DFT results

| formula | space group | case | method | remark | highest zone-center phonon frequency [cm-1] |
|---|---|---|---|---|---|
| Ag2HgGeS2Te2 | C2 | - | r²SCAN | without LO-TO splitting | 356 |
| stannite Cu2ZnSiTe4 | I-42m | at 3 GPa | HSE | without LO-TO splitting | 382 |
| Rh3NiGa2 | P-3m1 | - | GGA-PBEsol | without LO-TO splitting | 247 |
| IrSb | P63/mmc | - | HSE | without LO-TO splitting | 189 |
| Al2PSbO8 | Cmmm | - | GGA-PBEsol | without LO-TO splitting | 866 |
| Ta2AlC MAX phase | P63/mmc | - | PET-OMAD-S (machine-learned potential) | without LO-TO splitting | 693 |
| ordered MgS0.25Se0.25Te0.5 | R3m | - | PET-OMat-S (machine-learned potential) | without LO-TO splitting | 350 |
| CdHgZnSe3 | Pmm2 | - | r²SCAN | without LO-TO splitting | 218 |